DFT (r2SCAN) gives Pb2HfZrO6 (R3) a net magnetic moment of 0.0 μB per atom.

r2SCAN+rVV10 predicts that spinel magnesium scandium selenide has a net magnetic moment of 0.0 μB per atom.

r2SCAN, against HSE06's band edges gives a Zn dopant on a Sc site in scandia (No. 167) a defect's acceptor level, above the valence-band top of 1.14 eV, a defect's deepest level, from the nearer band edge of 1.14 eV, a peak of the defect's emission of 4.06 eV and a defect's classical barrier to capture of 4.93 eV.

DFT (r2SCAN) gives intermetallic AuGa (No. 62) a bulk modulus of 101 GPa.